DFT results

## Hf₂CI₂ (space group P2₁/m), (10-1) surface
r2SCAN+rVV10 results
work function: 4.0 eV